First-principles data

| compound | space group | method | centre of the filled Pd d states [eV] |
|---|---|---|---|
| tetragonal Hf2Pd2Tl | #127 | r2SCAN | -4.10 |